Calculated properties

Within r²SCAN+rVV10, cubic CaGeO3 perovskite is found to have a theoretical density of 5.17 g/cm³, a formation energy with respect to competing phases of 94 meV/atom and a cohesive energy per atom of 5.47 eV atom⁻¹. As measured, CaGeO3 (perovskite, Pnma) has a density of 5.17 g/cm³. Ni2Hf7O12 [I-4m2, #119] was studied in r²SCAN, where its theoretical density equals 10.56 g/cm³, its formation energy with respect to competing phases equals 118 meV/atom and its cohesive energy per atom equals 7.40 eV atom⁻¹. Within r²SCAN, Rb2Bi2Si3O12 [P213, #198] is found to have a theoretical density of 5.24 g/cm³ and a cohesive energy per atom of 4.93 eV atom⁻¹. Within GGA-PBEsol, V3Re4N5 [P-6m2, #187] is found to have a theoretical density of 13.60 g/cm³, a formation energy with respect to competing phases of 11 meV/atom and a N(E_F) of 0.27 per eV per atom.